First-principles data

Calculations on the band of the antisymmetric C-H stretch of CH3 bonded to C (7 modes per cell) at the reacting site after the step Hf(NEtMe)4 → Hf(NEtMe)3* + NEtMe* on bare Ge(100), with buckled dimers (p(2×2)) (1.3 nm² cell) with r²SCAN+rVV10 (remark: the product may have lower forms) yield a harmonic wavenumber of the band's lowest mode of 3076 cm-1, a harmonic wavenumber of the band's highest mode of 3105 cm-1, a harmonic wavenumber (as seen by a field normal to the surface) of 3086 cm-1 and a harmonic wavenumber (as seen by a field parallel to the surface) of 3095 cm-1. Calculations on Si$_{2}$H$_{6}$* + Br* → SiH$_{3}$SiH$_{2}$* + HBr* on Si-terminated Mo$_{3}$Si(110) with a Br precoverage of 7.4 per nm² (1.35 nm² cell) with harmonic transition-state theory on rev-vdW-DF2 (remark: this method missed its lab check on clean surfaces' barriers; the layer rearranges into a higher form than its reference, and a lower one may exist; an adsorbed state may be short-lived; the barrier may be too low, as DFT didn't follow the whole path) yield a log10 of the backward rate constant in s⁻¹ (300 °C, per site at unit coverages) of 3.0. With RPBE ΔSCF on r²SCAN+rVV10 geometries, we obtain for a Zr atom (in C9H17N2Zr; bonded to 2 N and 5 C, and to N of the surface) of the adsorbed product of the step ZrCp(NMe2)3 → Zr(C5H5)(NMe2)2* + NMe2* on clean (100)-oriented TiN surface (coverage 0.86 per nm²) (remark: not checked against measurements; the program warned about the relaxation's electronic state; the product may have lower forms; less sure for a transition metal in a compound) a core-level Zr 3d5/2 binding-energy shift (relative to Zr bonded to 3 N and 5 C in gaseous ZrCp(NMe2)3, after adding the adsorbate-free surface's work function) of -2.69 eV. Calculations on an O atom (bonded to 4 In; 3.64 Å from the defect) at an O vacancy (charge +2; the missing O was bonded to 2 In and 2 Zn; nearest metals In at 2.0 Å, In at 2.2 Å, Zn at 2.6 Å, Zn at 2.9 Å and Zn at 3.1 Å) in amorphous 3:1:1 indium-gallium-zinc oxide with HSE06 on r²SCAN geometries (remark: such values missed their lab check; a learned potential made the glass; includes a lasting rearrangement of the glass) yield a quadrupole coupling C_Q of ¹⁷O of -2.94 MHz. Calculations on a surface Ga atom (bonded to 5 O, and to O of the adsorbate; 1.7 Å below the adsorbate-free surface's top heavy atom) beside the adsorbed product of the step O-ZnEt* + H2O → O-Zn(OH)* + C2H6 (earlier: ZnEt2 binds at O-H and loses Et as C2H6) on (010) β-Ga$_{2}$O$_{3}$ hydroxylated to 5.8 bridging and 5.8 terminal OH/nm² (coverage 0.73 per nm²) with PBEsol ΔSCF on r²SCAN+rVV10 geometries (remark: its lab check passed, but had no case like this; the product may have lower forms) yield a core-level Ga 2p3/2 binding-energy shift (relative to the substrate's own line) of 0.10 eV. Calculations on an In atom (with a share of the trapped electrons; neighbours O at 2.09, 2.13, 2.16 and 2.63 Å; nearest metal Zn at 2.65 Å; 3.57 Å from the defect) at interstitial H (charge -1; as a hydroxyl; nearest metals Zn at 2.3 Å, Zn at 2.4 Å, Zn at 2.5 Å, Zn at 2.5 Å and Zn at 2.5 Å) in amorphous In-Zn-O with In:Zn = 1:3 with r²SCAN ΔSCF (remark: not checked against measurements; a learned potential made the glass; it may ionize in a larger cell; metals trap two of the electrons, and in HSE06 such forms are almost never as stable as charge +1; without the cell's charged background, about 0.2 eV higher per unit of positive charge) yield a core-level In 3d binding-energy shift (relative to its element's mean in the defect-free film) of -0.87 eV. With rev-vdW-DF2, we obtain for the reaction CH3C(O)2CHC(C)O* → CH3C(O)2CHCO* + C* on Ir(100) a C-C distance in the transition state (breaking bond) of 2.24 Å, a magnitude of the transition state's imaginary frequency (rigid slab) of 336 cm-1, a net Bader charge on the adsorbate in the transition state of -1.30 e and a zero-point correction to the forward barrier of -0.08 eV. With HSE06 ΔSCF on r²SCAN+rVV10 geometries, we obtain for a surface Si atom (bonded to 3 N, and to F of the adsorbate; 0.2 Å below the adsorbate-free surface's top heavy atom; one of 2 alike) beside reacted F2 (split into 2 × F (on Si)) on bare (0001) β-Si$_{3}$N$_{4}$ (coverage 0.67 per nm²) (remark: its lab check passed, but had no case like this; the surface is metastable, as it has a lower form; other products may be lower) a core-level Si 2p3/2 binding energy (from the vacuum level of the adsorbate-free surface, calibrated to one measured line) of 107.28 eV and a core-level Si 2p3/2 binding-energy shift (relative to the substrate's own line) of 0.47 eV.